orthorhombic HfCoGe (Pnma, No. 62), (100)-oriented surface, 16.0 Å slab by DFT (r2SCAN) -> mean distance to the nearest neighbour 2.450 Å, distance between the film's outermost nuclei 15.87 Å, shortest distance between two atoms 2.265 Å
TaNb2Ru5 (Pbam) by DFT (PBEsol) -> bulk modulus 270 GPa
α-gallium dibromide (Pnna, No. 52), (001)-oriented surface, 10.0 Å slab by hybrid DFT (HSE06) -> electron affinity 3.03 eV
hexagonal gallium(III) sulfide, lithium atom occupying a gallium lattice site (Li(Ga)) (site 1 of 2), 1 out of 12 by PBEsol+D3(BJ) (remark: doubtful: it includes the strain energy of another functional's geometry) -> substitution energy 0.18 eV
Ta2Ni3Zn (P63/mmc), (10-10) surface, 12.6 Å film by DFT (r2SCAN) -> density of states within about 0.2 eV of the Fermi level 1.026 states/eV per atom
orthorhombic cesium tetrachloroaluminate (Pnma, No. 62), sulfur atom occupying a chlorine lattice site (S(Cl)) (site 1 of 3), 1 out of 32 by DFT (PBEsol) -> substitution energy 2.94 eV
NaCl-type americium phosphide, (110)-oriented surface, 6.0 Å slab by hybrid DFT (HSE06) -> computed band gap 0.00 eV
tetragonal Hf₂Zr₃C₂N₃ (I4/mmm, No. 139) by DFT (PBEsol) -> formation energy -1.59 eV per atom
NiAs-type palladium monotelluride, chlorine atom occupying a tellurium lattice site (Cl(Te)), 1 out of 16 by PBEsol+DMFT -> largest lasting moment of a d shell in the paramagnet 0.037 μB, largest instantaneous moment of a d shell 0.761 μB
orthorhombic ScNbB₃ (Cmcm, No. 63), (001)-oriented surface, 6.2 Å slab by hybrid DFT (HSE06) -> work function 3.71 eV
half-Heusler YbPdBi, neutral ytterbium-on-bismuth antisite defect (Yb(Bi)), calculated in a cell of 24 atoms by DFT (r2SCAN) (remark: doubtful) -> mean outward shift of the defect site's first shell of neighbours -0.030 Å
tetragonal silver metaborate (I4̄2d, No. 122), (110)-oriented surface, 14.8 Å slab by revTPSS -> ionization potential 5.57 eV